Calculated properties

Crystal & System & Method & Remark & Result \\
\hline
α-cristobalite SiO2(101) with 4.9 single silanols per nm² & band of the Si-O stretch of OH bonded to Si (the lower in wavenumber of 2 such; one mode per cell) at the reacting site after the step O-SiH2I* + H2O → O-SiH2(OH)* + HI (earlier: SiH2I2 binds at O-H and loses I as HI), 1.6 nm² cell & r2SCAN+rVV10 & the product may have lower forms & mean length of the stretching bonds 1.645 Å; Cartesian force constant between the bond's two atoms (along the bond) 25.2 eV/Å²; share of the named motion in the band 75 % \\
hydrogen-terminated silicon (100)-(2×1) with one hydrogen atom at each end of every dimer & band of the antisymmetric B-Cl stretch of Cl bonded to B (one mode per cell) at the reacting site after the step Si-H* + BCl3 → Si-BCl2* + HCl, A_cell = 1.2 nm² & r2SCAN+rVV10 & the product may have lower forms & mean length of the stretching bonds 1.750 Å; Cartesian force constant between the bond's two atoms (along the bond) 17.2 eV/Å² \\
(0001) face of beta-Si₃N₄ carrying 6.0 NH₂ sites and 6.0 NH sites per nm² & band of the antisymmetric N-H stretch of hydrogen-bonded NH2 bonded to Si (the higher in wavenumber of 2 such; one mode per cell) at the reacting site after the step N-MoF5* + NH3 → N-MoF4(NH2)* + HF (earlier: MoF6 binds at N-H and loses F as HF; one surface proton had also moved), A_cell = 1.5 nm² & rev-vdW-DF2 & the product may have lower forms & mean length of the stretching bonds 1.016 Å \\
diamond (111) slab with every top-layer C capped by a single H & band of the antisymmetric Hf-Cl stretch of Cl bonded to Hf (2 modes per cell) at the reacting site after the step C-H* + HfCl4 → C-HfCl3* + HCl, A_cell = 0.9 nm² & PBEsol & the product may have lower forms & mean length of the stretching bonds 2.316 Å \\
H:Si₀.₅Ge₀.₅(100)-2×1 with both atoms of every dimer singly H-terminated & band of the Ge-H stretch of GeH bonded to Ge and two Si (one mode per cell) at the reacting site before the step Si-H* + MoO2Cl2 → Si-MoO2Cl* + HCl, A_cell = 1.2 nm² & rev-vdW-DF2 & one random arrangement of the alloy & mean length of the stretching bonds 1.555 Å \\